Calculated properties

| Crystal | Case | Theory | Remark | E_seg at the most favorable segregation site, relative to a substitutional site in bulk Ru (negative if bound) [eV] |
|---|---|---|---|---|
| Si-doped (10-11)[1-210] symmetric tilt GB in hcp Ru | A = 0.66 nm² per solute | r2SCAN | this method missed its lab check | -0.84 |